First-principles data

| crystal | system | theory | remark | result |
|---|---|---|---|---|
| stack of MoS2, MoS2 and WS2 (bottom to top) in AbA BcB CaC stacking | bottom-up stacking notation, uppercase anions, strained into a commensurate 1×1 cell | r2SCAN+rVV10 | not checked against measurements | valence-band maximum (VBM) at Γ vs. vacuum above the slab -5.555 eV; wavefunction weight on layer 1 from the bottom at the valence band edge E_v 10 %; wavefunction weight on layer 2 from the bottom at the valence band edge E_v 49 %; wavefunction weight on layer 3 from the bottom at the valence band edge E_v 41 %; E_CBM at K w.r.t. the vacuum above the top surface -4.464 eV; layer 1 character of the conduction-band minimum (bottom layer = 1) 100 % |
| single O2 molecule in an interstitial position in amorphous InGaZnO4 cooled from the melt at 3 K/ps | site: beside a void, form at q = 0: triplet O2, metal bonds: none on either O, E_C − E_F = 0 eV, reference: O2(g) | HSE06 (relaxed in HSE06) | a learned potential made the glass; not checked against measurements, and a related check on crystals missed; without dispersion; one site in one model | ΔE_f (charge 0) 1.22 eV; ΔE_f (charge -1) 0.75 eV; ΔE_f (charge -2) -0.03 eV |
| clean (0001) facet of Ru | reaction C5H14NSi* + H2 → SiMe3(NMe2) + H* at a full inhibitor layer of (dimethylamino)trimethylsilane (bound by SiMe3(NMe2) → SiC5H14N* + ½ H2; 1.9 per nm²), in-plane cell area 1.57 nm² | optB88-vdW//r2SCAN+rVV10 | r2SCAN+rVV10 missed its lab check on layers' densities and losses | reaction energy from the separated reactants to the adsorbed products -0.55 eV; ΔE_r for non-interacting reactants going to non-interacting products 0.54 eV; gaseous product desorption energy 1.09 eV |
| GaI + O⁺ + 2e⁻ channel in the electron ionization of gas-phase GaOI | - | CCSD(T)//ωB97X-D3(BJ) | not checked against measurements | thermodynamic threshold (T = 0 K) 16.84 eV |